Task: estimate the r2SCAN result for LaAu4 [I4/mmm].
Answer: K0 105 GPa

Q: What does PBEsol give for neutral O at an interstitial site (O(i)) in Co2Ni3Al2 [C2/m] (supercell of 28 atoms)?
A: The max. displacement of host atoms is 0.227 Å.

Task: estimate the PBEsol result for a (100) slab of MnAl3 (with a thickness of about 9 Å).
Answer: total magnetic moment per atom 0.18 μB per atom

Task: estimate the PBEsol result for Ti-site Hf (Hf(Ti)) in Ti2Mo3Si3 [C2/c] (substituted fraction x = 1/8).
Answer: density of states within about 0.4 eV of the Fermi energy 0.626 states/eV per atom

Q: What does PBEsol give for the (001) surface of ZrMoSi [Pnma] (4.1 Å film)?
A: The vacuum work function is 4.27 eV.

Task: estimate the vdW-DF-cx result for O-site H (H(O)) (site 4 of 4) in BaPbZr2O6 [Cm] (substituted fraction x = 1/18).
Answer: calculated largest energy gap near the Fermi level 2.631 eV and calculated E_LUMO − E_HOMO 0.000 eV

Task: estimate the HSE06 result for ordered NaGa0.5Al0.5O2 [I-4].
Answer: electron effective mass 0.40 m₀

Task: estimate the HSE06 result for the (1 1 0) face of half-Heusler NaCdAs (film 18.4 angstroms in thickness) (remark: doubtful: it includes the strain energy of another functional's geometry).
Answer: surface energy γ 0.36 J/m2

Task: estimate the LDA result for MgZrPdCu [F-43m].
Answer: density of states within about 0.2 eV of the Fermi energy 0.825 states/eV per atom and average vF 3.822 10⁵ m/s

Task: estimate the PBEsol result for ordered Hf0.5Zr0.5 [P-6m2] (biaxially strained by +3% in the (0001) plane).
Answer: lattice parameter a 3.263 Å and c-axis lattice parameter 4.946 Å

Task: estimate the B3LYP result for Se-site As (As(Se)) (site 3 of 3) in ordered InSe0.75S0.25 [P6_3mc] (substituted fraction x = 1/18).
Answer: calculated largest energy gap near the Fermi level 0.644 eV, calculated E_LUMO − E_HOMO 0.382 eV and maximum local spin moment 0.257 μ_B

Q: What does rVV10 give for ZrFe4Ge2 [P4_2/mnm]?
A: The total magnetic moment per atom is 0.51 μB per atom.

Q: What does PBEsol give for ordered AlAs0.6P0.2Sb0.2 [Cm] (remark: doubtful)?
A: The mean high-frequency relative permittivity is 9.950 and the directionally averaged long-wavelength refractive index is 3.154.

Task: estimate the HSE06 result for the (1 0 0) face of RaI4 [P-1] (film 11.6 angstroms in thickness).
Answer: electron affinity χ 3.82 eV

Task: estimate the r²SCAN+SOC result for ZrPd4Zn5 [P4/mmm].
Answer: density of states within about 0.2 eV of the Fermi energy 0.385 states/eV per atom

Task: estimate the rVV10 result for the (110) surface of MnAlSi [I4mm] (8.5 Å film).
Answer: maximum local spin moment 1.892 μ_B